| crystal | system | method | remark | result |
|---|---|---|---|---|
| Au_6 cluster on bare TaN(100) with a distorted cubic structure of the substrate | lowest in energy among the heaped or upright isomers | PBEsol | the thin slab's layers came apart, and that gain counts as binding; a soft, vacancy-free slab, unlike the real crystal | r$_{min}$(Au-Au) within the cluster 2.76 Å; nearest-neighbour distance to surface Ta 2.60 Å; total Bader charge of the cluster -2.34 e; cluster-projected net spin moment, Hirshfeld scheme 0.0 μ_B; adhesion energy of the cluster to the support, without cluster relaxation energy (positive = attractive) 9.04 eV |
| Ca and Ge co-doped wurtzite AlN (12.5% and 12.5% of cation sites, respectively) | cell relaxed to zero stress, single Al$_{36}$Ca$_6$Ge$_6$N$_{48}$ SQS, all units switched together via the layered hexagonal phase | LDA | not checked against measurements | polarisation switching barrier 224.9 meV per formula unit; energy difference between the reversed and initial states at fixed dopant positions -7.6 meV per formula unit; ferroelectric polarization P$_s$ along c, half of the total reversal 2P_s 129.4 μC/cm² |
| an isolated pair of neutral B and Ti atoms | lowest electronic state found, spin-unrestricted | scalar-relativistic r²SCAN | - | ⟨S²⟩ value at R = 0.1 Å 3.75; ⟨S²⟩ value at R = 0.125 Å 3.75; ⟨S²⟩ value at R = 0.15 Å 3.75; ⟨S²⟩ value at R = 0.2 Å 3.75; ⟨S²⟩ value at R = 0.25 Å 0.75; ⟨S²⟩ value at R = 0.3 Å 0.75 |
| one Sb atom on substrate-free monolayer 1H-TaS$_2$ with an isolated O_S point defect in the top S sublayer | - | RPBE on rev-vdW-DF2 geometries | the same calculation in r2SCAN+rVV10 missed its lab check | energy of the transition state for crossing the sheet, with the free atom as zero 2.87 eV; saddle-point energy for permeation through the sheet, relative to an adatom on the pristine sheet 4.44 eV |